Computed values

LiIr3(051) in #44 / r²SCAN / surface energy per unit area 2.42 J/m^2
Bi2Ge3O9 in P63/m, P on O's site / r²SCAN, against HSE06's band edges / defect luminescence band maximum 1.76 eV / classical capture barrier 1.12 eV